Calculated properties

Q: What does RPBE ΔSCF on r2SCAN+rVV10 geometries give for a surface Rh atom (bonded to 9 Rh, and to C and Al of the adsorbate; 0.2 Å above the adsorbate-free surface's top heavy atom) beside intact adsorbed AlMeCl2 on bare Rh(111) (coverage 1.01 per nm²) (remark: its lab check passed, but had no case like this)?
A: The rhodium 3d5/2 electron binding energy below the Fermi level after calibration against a single experimental peak is 307.16 eV and the Rh 3d5/2 chemical shift referenced to the substrate's own Rh 3d5/2 line is -0.06 eV.